the reaction Al(CH3)3* → Al(CH3)2* + CH3* on Al/Ir-terminated IrAl(110) precovered with 2.9 CH2CHCH2 per nm², 1.02 nm² cell by rev-vdW-DF2 (remark: this method missed its lab check on clean surfaces' barriers; no saddle, as the path falls straight to the products) → ΔE from the separately adsorbed products to the top of the proposed path 0.68 eV, apparent activation energy along the proposed path, relative to the reactant in the gas phase -1.40 eV